Relaxed structures from a DFT study of Cd on Zn's site at the threading edge (a-type) dislocation in ZnO (P63mc)

They can include metastable forms and reference structures, such as a clean host or a free molecule. Learned potentials proposed many of the starting structures, and made any amorphous part.

The defect in the dipole's cell (CdO340Zn339), relaxed in r2SCAN:
680
Lattice="27.3351 0 0 1.646 28.0585 -0.0001 0 0 10.4225" pbc="T T T"
Zn 21.32 14.105 0.001
Zn 19.816 17.003 0.001
Zn 7.657 17.759 0
Zn 7.645 23.294 0.003
Zn 21.336 19.681 0.173
O 3.358 8.87 1.949
O 9.132 9.23 1.94
O 6.193 9.259 1.933
O 4.572 11.991 1.942
O 10.75 11.973 1.946
O 7.67 12.117 1.949
O 27.356 14.513 1.95
O 3.012 14.765 1.949
O 22.81 17.018 1.944
O 19.839 17.06 1.95
O 25.761 17.33 1.946
O 18.578 20.193 1.949
O 24.068 20.159 1.942
O 27.061 20.349 1.95
O 19.633 0.18 1.983
O 23.011 0.201 1.981
O 16.256 0.26 1.983
O 26.44 0.33 1.979
O 12.833 0.447 1.983
O 2.559 0.515 1.978
O 9.406 0.639 1.985
O 6 0.654 1.986
O 17.958 2.927 1.978
O 21.323 2.895 1.978
O 24.703 2.945 1.976
O 14.575 3.041 1.979
O 0.792 3.079 1.976
O 11.146 3.248 1.984
O 4.251 3.282 1.982
O 7.699 3.455 1.998
O 19.663 5.643 1.973
O 22.992 5.644 1.972
O 16.332 5.716 1.973
O 26.343 5.721 1.97
O 2.405 5.884 1.97
O 12.968 5.867 1.974
O 9.524 6.15 1.986
O 5.869 6.188 1.986
O 21.326 8.443 1.966
O 18.147 8.497 1.965
O 24.51 8.491 1.963
O 15.015 8.643 1.962
O 27.653 8.639 1.959
O 11.973 8.853 1.954
O 19.774 11.309 1.961
O 22.875 11.301 1.96
O 25.947 11.445 1.956
O 16.709 11.462 1.959
O 1.623 11.688 1.951
O 13.697 11.687 1.955
O 21.321 14.13 1.954
O 24.363 14.241 1.95
O 18.287 14.271 1.954
O 15.293 14.526 1.954
O 12.302 14.759 1.953
O 6.096 14.917 1.955
O 9.231 14.913 1.956
O 16.882 17.36 1.951
O 1.433 17.565 1.953
O 13.873 17.572 1.956
O 4.514 17.705 1.955
O 10.799 17.705 1.957
O 7.658 17.759 1.964
O 21.348 20.004 2.007
O 15.563 20.369 1.955
O 2.851 20.474 1.957
O 6.043 20.521 1.956
O 9.26 20.525 1.958
O 12.445 20.485 1.961
O 21.273 22.74 1.998
O 17.786 22.931 1.981
O 24.767 22.881 1.979
O 14.367 23.137 1.972
O 28.218 23.089 1.969
O 4.259 23.235 1.961
O 7.645 23.277 2.01
O 11.021 23.261 1.964
O 19.594 25.534 1.988
O 22.964 25.509 1.987
O 26.397 25.642 1.981
O 16.165 25.718 1.982
O 2.514 25.828 1.979
O 12.741 25.91 1.983
O 5.927 25.971 1.974
O 9.36 25.999 1.976
Zn 23.043 21.811 2.54
Zn 19.49 21.89 2.549
Zn 5.943 22.395 2.544
Zn 9.347 22.398 2.547
Zn 16.241 2.144 2.597
Zn 19.633 2.059 2.598
Zn 23.023 2.082 2.597
Zn 26.445 2.212 2.595
Zn 12.815 2.334 2.596
Zn 2.564 2.4 2.595
Zn 9.38 2.533 2.598
Zn 6.01 2.55 2.597
Zn 17.981 4.799 2.598
Zn 21.328 4.767 2.598
Zn 24.684 4.818 2.597
Zn 14.618 4.916 2.596
Zn 0.739 4.952 2.594
Zn 11.196 5.122 2.598
Zn 4.19 5.156 2.598
Zn 7.693 5.361 2.602
Zn 19.721 7.506 2.603
Zn 22.932 7.508 2.602
Zn 16.536 7.573 2.602
Zn 26.127 7.577 2.599
Zn 1.922 7.704 2.595
Zn 13.418 7.694 2.598
Zn 4.934 7.895 2.593
Zn 10.399 7.873 2.596
Zn 21.323 10.297 2.604
Zn 24.459 10.345 2.601
Zn 18.192 10.351 2.603
Zn 15.122 10.497 2.598
Zn 27.54 10.492 2.595
Zn 3.214 10.719 2.586
Zn 12.113 10.705 2.589
Zn 6.153 11.086 2.602
Zn 9.17 11.062 2.605
Zn 22.88 13.145 2.6
Zn 19.757 13.153 2.602
Zn 16.699 13.313 2.595
Zn 25.955 13.294 2.592
Zn 1.612 13.543 2.586
Zn 13.708 13.543 2.589
Zn 4.602 13.831 2.597
Zn 10.716 13.814 2.599
Zn 7.662 13.953 2.606
Zn 21.312 15.958 2.602
Zn 18.251 16.113 2.592
Zn 24.398 16.079 2.589
Zn 15.295 16.383 2.59
Zn 27.354 16.368 2.587
Zn 3.022 16.615 2.593
Zn 12.288 16.609 2.595
Zn 6.1 16.766 2.6
Zn 9.214 16.762 2.602
Zn 22.785 18.834 2.598
Zn 19.876 18.884 2.606
Zn 17.003 19.216 2.589
Zn 25.637 19.182 2.585
Zn 1.326 19.422 2.589
Zn 13.969 19.429 2.592
Zn 4.459 19.562 2.595
Zn 7.652 19.619 2.604
Zn 10.841 19.562 2.597
Zn 16.032 22.192 2.569
Zn 26.535 22.16 2.562
Zn 2.605 22.328 2.581
Zn 12.665 22.34 2.586
Zn 21.275 24.624 2.592
Zn 24.71 24.749 2.588
Zn 17.836 24.803 2.589
Zn 14.408 25.009 2.591
Zn 28.166 24.959 2.588
Zn 4.257 25.101 2.598
Zn 11.026 25.126 2.602
Zn 7.65 25.185 2.556
Zn 19.573 27.422 2.596
Zn 22.972 27.395 2.596
Zn 26.401 27.525 2.594
Zn 16.148 27.604 2.594
Zn 2.52 27.71 2.592
Zn 12.722 27.796 2.594
Zn 5.954 27.852 2.597
Zn 9.346 27.879 2.601
Zn 7.652 8.383 2.779
O 4.917 7.895 4.548
O 6.174 11.035 4.549
O 24.408 16.059 4.548
O 19.856 18.835 4.547
O 22.788 18.794 4.539
O 5.807 22.323 4.514
O 9.482 22.327 4.516
O 7.649 25.341 4.528
O 19.633 2.074 4.586
O 23.022 2.101 4.584
O 16.242 2.16 4.586
O 26.443 2.237 4.583
O 2.559 2.433 4.585
O 12.816 2.353 4.588
O 9.388 2.546 4.593
O 6.006 2.562 4.591
O 17.984 4.812 4.579
O 21.327 4.781 4.579
O 24.681 4.835 4.577
O 14.622 4.93 4.58
O 0.734 4.975 4.576
O 11.196 5.141 4.587
O 4.194 5.177 4.585
O 7.698 5.324 4.604
O 19.721 7.511 4.57
O 22.93 7.514 4.569
O 16.539 7.575 4.567
O 26.122 7.583 4.564
O 1.916 7.706 4.557
O 13.422 7.693 4.561
O 10.408 7.871 4.554
O 7.645 8.059 4.612
O 18.188 10.346 4.567
O 21.322 10.296 4.567
O 24.461 10.342 4.564
O 15.116 10.487 4.563
O 27.545 10.484 4.56
O 3.22 10.719 4.553
O 12.105 10.701 4.557
O 9.147 11.005 4.554
O 19.752 13.144 4.563
O 22.883 13.136 4.561
O 16.686 13.297 4.559
O 25.966 13.281 4.556
O 1.622 13.531 4.555
O 13.697 13.53 4.559
O 4.619 13.808 4.556
O 10.698 13.789 4.559
O 7.662 13.926 4.559
O 21.311 15.94 4.555
O 18.238 16.089 4.552
O 15.293 16.37 4.56
O 27.354 16.357 4.556
O 3.022 16.591 4.559
O 12.287 16.585 4.562
O 6.106 16.75 4.564
O 9.207 16.746 4.565
O 17.015 19.207 4.56
O 25.618 19.178 4.554
O 1.313 19.405 4.562
O 13.979 19.411 4.565
O 4.435 19.525 4.566
O 10.864 19.525 4.568
O 7.651 19.62 4.58
O 19.453 21.915 4.592
O 23.095 21.859 4.592
O 16.027 22.192 4.578
O 26.546 22.165 4.574
O 2.578 22.326 4.574
O 12.692 22.336 4.577
O 21.274 24.607 4.604
O 17.834 24.821 4.59
O 24.714 24.774 4.589
O 14.409 25.027 4.585
O 28.165 24.983 4.582
O 4.258 25.121 4.591
O 11.023 25.141 4.593
O 19.574 27.432 4.593
O 22.97 27.406 4.592
O 16.148 27.624 4.588
O 26.4 27.551 4.586
O 2.517 27.736 4.584
O 12.726 27.811 4.588
O 5.94 27.903 4.586
O 9.357 27.924 4.588
Zn 5.921 6.235 5.147
Zn 19.633 0.193 5.206
Zn 23.008 0.218 5.202
Zn 16.258 0.275 5.202
Zn 26.438 0.357 5.2
Zn 12.834 0.468 5.201
Zn 2.548 0.554 5.202
Zn 5.999 0.673 5.196
Zn 9.418 0.662 5.203
Zn 17.958 2.941 5.202
Zn 21.322 2.909 5.202
Zn 24.702 2.962 5.198
Zn 0.79 3.106 5.195
Zn 14.574 3.057 5.198
Zn 4.255 3.308 5.192
Zn 11.146 3.271 5.195
Zn 7.699 3.44 5.196
Zn 19.662 5.647 5.198
Zn 22.993 5.65 5.196
Zn 16.327 5.719 5.192
Zn 26.347 5.729 5.188
Zn 2.424 5.892 5.17
Zn 12.953 5.872 5.177
Zn 9.484 6.179 5.154
Zn 21.325 8.437 5.204
Zn 18.147 8.489 5.203
Zn 24.51 8.485 5.201
Zn 15.017 8.631 5.199
Zn 27.65 8.628 5.196
Zn 11.983 8.846 5.195
Zn 3.345 8.866 5.192
Zn 6.201 9.218 5.205
Zn 9.113 9.182 5.21
Zn 19.771 11.296 5.209
Zn 22.878 11.289 5.208
Zn 16.701 11.447 5.203
Zn 25.955 11.432 5.201
Zn 1.626 11.677 5.194
Zn 13.694 11.675 5.197
Zn 10.735 11.948 5.198
Zn 4.584 11.97 5.195
Zn 7.669 12.099 5.207
Zn 21.32 14.105 5.212
Zn 18.27 14.247 5.205
Zn 24.379 14.22 5.203
Zn 15.281 14.515 5.195
Zn 27.367 14.503 5.192
Zn 3.022 14.746 5.199
Zn 12.29 14.738 5.201
Zn 6.101 14.906 5.206
Zn 9.225 14.902 5.207
Zn 19.817 17.003 5.212
Zn 22.829 16.968 5.208
Zn 25.766 17.33 5.191
Zn 16.875 17.356 5.195
Zn 1.436 17.555 5.199
Zn 13.868 17.559 5.202
Zn 4.511 17.682 5.21
Zn 10.801 17.682 5.212
Zn 7.657 17.756 5.207
Zn 18.586 20.191 5.202
Zn 24.048 20.157 5.199
Zn 27.05 20.349 5.199
Zn 15.57 20.367 5.202
Zn 2.837 20.473 5.198
Zn 6.007 20.505 5.207
Zn 9.293 20.508 5.209
Zn 12.456 20.482 5.2
Zn 21.279 22.701 5.208
Zn 17.789 22.946 5.204
Zn 24.768 22.899 5.204
Zn 28.199 23.109 5.201
Zn 4.221 23.242 5.207
Zn 14.387 23.152 5.203
Cd 7.643 23.269 5.185
Zn 11.058 23.264 5.209
Zn 19.598 25.537 5.204
Zn 22.96 25.512 5.205
Zn 16.167 25.737 5.202
Zn 26.395 25.666 5.202
Zn 2.51 25.856 5.2
Zn 12.745 25.929 5.202
Zn 5.925 26.025 5.201
Zn 9.362 26.049 5.203
Zn 21.336 19.683 5.384
O 6.193 9.259 7.145
O 19.633 0.18 7.195
O 23.011 0.201 7.193
O 16.256 0.26 7.194
O 26.441 0.329 7.19
O 12.832 0.446 7.194
O 2.559 0.513 7.193
O 9.406 0.636 7.2
O 6 0.657 7.194
O 17.958 2.927 7.19
O 21.323 2.895 7.189
O 24.704 2.944 7.188
O 14.574 3.041 7.191
O 0.792 3.078 7.188
O 11.145 3.247 7.196
O 4.251 3.282 7.194
O 7.699 3.455 7.209
O 19.663 5.643 7.184
O 22.992 5.643 7.183
O 16.332 5.716 7.184
O 26.343 5.721 7.182
O 2.405 5.884 7.181
O 12.967 5.867 7.185
O 9.524 6.15 7.197
O 5.869 6.188 7.197
O 21.326 8.443 7.177
O 18.147 8.497 7.177
O 24.51 8.491 7.175
O 15.015 8.643 7.174
O 27.653 8.639 7.17
O 3.358 8.87 7.161
O 11.973 8.853 7.166
O 9.132 9.23 7.152
O 19.774 11.309 7.173
O 22.875 11.301 7.171
O 25.948 11.445 7.168
O 16.709 11.462 7.171
O 1.623 11.688 7.163
O 13.697 11.687 7.167
O 4.572 11.992 7.154
O 10.75 11.973 7.157
O 7.67 12.118 7.161
O 21.321 14.13 7.166
O 24.363 14.241 7.162
O 18.287 14.271 7.165
O 15.292 14.526 7.165
O 27.356 14.513 7.161
O 3.013 14.766 7.163
O 12.301 14.76 7.166
O 6.097 14.919 7.167
O 9.23 14.915 7.168
O 22.81 17.018 7.155
O 19.839 17.06 7.161
O 25.762 17.33 7.158
O 16.881 17.361 7.163
O 1.434 17.566 7.164
O 13.871 17.572 7.168
O 4.517 17.707 7.173
O 10.796 17.707 7.175
O 7.658 17.764 7.17
O 21.348 20.004 7.219
O 18.578 20.194 7.16
O 24.068 20.159 7.153
O 27.062 20.349 7.161
O 15.563 20.37 7.166
O 2.85 20.474 7.165
O 6.04 20.547 7.176
O 12.446 20.485 7.168
O 9.263 20.55 7.177
O 21.273 22.741 7.21
O 17.785 22.931 7.193
O 24.768 22.881 7.192
O 14.365 23.138 7.187
O 28.22 23.09 7.184
O 4.28 23.224 7.19
O 11 23.249 7.192
O 19.594 25.534 7.2
O 22.964 25.509 7.199
O 26.398 25.642 7.192
O 16.164 25.718 7.194
O 2.518 25.826 7.187
O 12.738 25.908 7.191
O 5.949 25.964 7.191
O 9.338 25.992 7.193
O 7.646 23.277 7.369
Zn 16.241 2.144 7.808
Zn 19.633 2.059 7.809
Zn 23.023 2.082 7.808
Zn 26.445 2.211 7.807
Zn 12.815 2.333 7.808
Zn 2.565 2.399 7.808
Zn 9.38 2.533 7.81
Zn 6.01 2.551 7.808
Zn 17.981 4.799 7.81
Zn 21.328 4.767 7.81
Zn 24.684 4.817 7.808
Zn 14.618 4.915 7.808
Zn 0.739 4.952 7.806
Zn 11.196 5.122 7.81
Zn 4.19 5.156 7.809
Zn 7.693 5.361 7.813
Zn 19.721 7.506 7.814
Zn 22.932 7.507 7.813
Zn 16.536 7.573 7.813
Zn 26.127 7.577 7.811
Zn 1.922 7.704 7.806
Zn 13.418 7.694 7.81
Zn 4.934 7.895 7.805
Zn 10.399 7.873 7.808
Zn 21.323 10.297 7.815
Zn 24.459 10.345 7.813
Zn 18.192 10.351 7.815
Zn 15.122 10.497 7.81
Zn 27.54 10.492 7.807
Zn 3.214 10.719 7.797
Zn 12.113 10.705 7.801
Zn 6.154 11.086 7.814
Zn 9.17 11.062 7.817
Zn 22.88 13.145 7.812
Zn 19.757 13.153 7.813
Zn 16.699 13.313 7.806
Zn 25.955 13.294 7.803
Zn 1.612 13.543 7.798
Zn 13.708 13.543 7.801
Zn 4.603 13.832 7.809
Zn 10.715 13.815 7.81
Zn 7.662 13.953 7.818
Zn 21.312 15.958 7.813
Zn 18.251 16.113 7.804
Zn 24.398 16.079 7.801
Zn 15.295 16.384 7.801
Zn 27.355 16.368 7.798
Zn 3.022 16.616 7.807
Zn 12.288 16.61 7.81
Zn 6.104 16.767 7.814
Zn 9.21 16.764 7.815
Zn 22.785 18.833 7.809
Zn 19.875 18.884 7.817
Zn 17.003 19.216 7.8
Zn 25.637 19.183 7.796
Zn 1.326 19.423 7.799
Zn 13.968 19.429 7.802
Zn 4.459 19.567 7.802
Zn 7.652 19.625 7.8
Zn 10.841 19.566 7.804
Zn 23.043 21.811 7.753
Zn 19.49 21.89 7.762
Zn 16.032 22.192 7.783
Zn 26.536 22.16 7.776
Zn 2.606 22.327 7.791
Zn 12.663 22.339 7.795
Zn 5.95 22.398 7.847
Zn 9.34 22.402 7.849
Zn 21.275 24.625 7.803
Zn 24.711 24.749 7.799
Zn 17.836 24.803 7.801
Zn 14.406 25.011 7.804
Zn 28.167 24.96 7.801
Zn 4.263 25.103 7.797
Zn 11.02 25.126 7.801
Zn 19.573 27.422 7.807
Zn 22.972 27.395 7.807
Zn 26.401 27.525 7.806
Zn 16.148 27.603 7.806
Zn 2.52 27.707 7.806
Zn 12.723 27.792 7.809
Zn 5.957 27.852 7.804
Zn 9.343 27.879 7.808
Zn 7.649 25.179 7.85
Zn 7.652 8.383 7.99
O 19.633 2.074 9.798
O 23.023 2.1 9.796
O 16.241 2.159 9.798
O 26.445 2.235 9.794
O 2.565 2.421 9.797
O 12.814 2.351 9.799
O 9.383 2.534 9.805
O 6.006 2.553 9.803
O 17.983 4.812 9.791
O 21.328 4.781 9.79
O 24.682 4.835 9.789
O 14.621 4.929 9.791
O 0.737 4.97 9.788
O 11.193 5.137 9.799
O 4.195 5.174 9.796
O 7.697 5.322 9.815
O 19.721 7.511 9.782
O 22.93 7.514 9.78
O 16.538 7.575 9.779
O 26.123 7.582 9.776
O 1.916 7.705 9.768
O 13.421 7.692 9.773
O 4.917 7.894 9.76
O 10.408 7.87 9.765
O 7.645 8.059 9.823
O 18.188 10.346 9.778
O 21.322 10.296 9.779
O 24.462 10.342 9.776
O 15.115 10.488 9.775
O 27.546 10.485 9.771
O 3.221 10.719 9.764
O 12.105 10.702 9.769
O 6.174 11.036 9.761
O 9.146 11.005 9.765
O 19.752 13.144 9.774
O 22.884 13.137 9.772
O 16.684 13.298 9.771
O 25.968 13.282 9.767
O 1.625 13.535 9.767
O 13.694 13.533 9.771
O 4.619 13.81 9.767
O 10.698 13.791 9.77
O 7.662 13.928 9.771
O 21.311 15.94 9.767
O 18.237 16.089 9.764
O 24.409 16.059 9.759
O 15.29 16.373 9.771
O 27.357 16.359 9.767
O 3.03 16.603 9.773
O 12.279 16.596 9.776
O 9.207 16.75 9.778
O 6.106 16.754 9.777
O 19.854 18.835 9.759
O 22.79 18.793 9.75
O 17.011 19.209 9.771
O 25.622 19.179 9.765
O 1.323 19.411 9.774
O 13.969 19.417 9.777
O 4.46 19.56 9.775
O 7.652 19.611 9.773
O 10.84 19.558 9.777
O 19.45 21.915 9.803
O 23.098 21.86 9.804
O 16.015 22.195 9.79
O 26.558 22.167 9.787
O 2.614 22.333 9.783
O 12.656 22.342 9.786
O 5.966 22.411 9.833
O 9.324 22.414 9.835
O 21.274 24.607 9.816
O 17.832 24.82 9.801
O 24.716 24.773 9.8
O 14.405 25.025 9.796
O 28.17 24.982 9.794
O 4.257 25.121 9.786
O 11.024 25.141 9.788
O 7.649 25.179 9.838
O 19.573 27.431 9.804
O 22.971 27.405 9.804
O 26.402 27.549 9.798
O 16.146 27.622 9.8
O 2.521 27.733 9.796
O 12.722 27.808 9.8
O 5.955 27.867 9.794
O 9.342 27.89 9.797
Zn 19.632 0.193 10.417
Zn 23.01 0.217 10.413
Zn 16.256 0.274 10.413
Zn 26.442 0.354 10.411
Zn 2.562 0.538 10.41
Zn 12.831 0.465 10.412
Zn 9.404 0.646 10.412
Zn 5.999 0.666 10.412
Zn 17.957 2.94 10.413
Zn 21.323 2.909 10.413
Zn 24.704 2.961 10.409
Zn 0.795 3.1 10.406
Zn 14.573 3.056 10.409
Zn 4.256 3.306 10.404
Zn 11.141 3.265 10.406
Zn 7.697 3.437 10.408
Zn 19.662 5.647 10.409
Zn 22.994 5.649 10.408
Zn 16.327 5.719 10.403
Zn 26.349 5.726 10.398
Zn 2.425 5.891 10.381
Zn 12.951 5.87 10.388
Zn 5.921 6.234 10.359
Zn 9.483 6.179 10.366
Zn 21.326 8.437 10.415
Zn 18.146 8.489 10.414
Zn 24.511 8.484 10.412
Zn 15.016 8.631 10.41
Zn 27.65 8.628 10.407
Zn 11.983 8.846 10.407
Zn 3.345 8.866 10.403
Zn 6.201 9.218 10.415
Zn 9.113 9.182 10.421
Zn 19.77 11.296 10.421
Zn 22.879 11.288 10.42
Zn 16.7 11.447 10.415
Zn 25.956 11.432 10.412
Zn 1.627 11.68 10.405
Zn 13.693 11.677 10.408
Zn 10.735 11.95 10.409
Zn 4.584 11.972 10.406
Zn 7.669 12.101 10.418
Zn 18.269 14.247 10.416
Zn 24.38 14.22 10.414
Zn 15.28 14.516 10.406
Zn 27.368 14.505 10.403
Zn 12.287 14.745 10.411
Zn 3.025 14.754 10.408
Zn 6.1 14.91 10.417
Zn 9.225 14.906 10.418
Zn 22.83 16.968 10.419
Zn 25.768 17.33 10.402
Zn 16.873 17.356 10.406
Zn 1.439 17.558 10.411
Zn 13.865 17.562 10.414
Zn 4.518 17.706 10.415
Zn 10.794 17.705 10.417
Zn 18.584 20.19 10.414
Zn 24.049 20.157 10.411
Zn 27.055 20.35 10.411
Zn 15.565 20.367 10.414
Zn 2.846 20.478 10.415
Zn 6.042 20.533 10.416
Zn 9.26 20.536 10.417
Zn 12.447 20.487 10.417
Zn 21.279 22.701 10.419
Zn 17.782 22.945 10.415
Zn 24.774 22.899 10.415
Zn 14.366 23.15 10.411
Zn 28.22 23.107 10.409
Zn 4.264 23.249 10.409
Zn 11.016 23.271 10.411
Zn 19.597 25.536 10.416
Zn 22.961 25.511 10.416
Zn 16.163 25.735 10.414
Zn 26.399 25.663 10.414
Zn 2.516 25.851 10.414
Zn 12.739 25.924 10.415
Zn 5.931 25.988 10.414
Zn 9.355 26.013 10.415
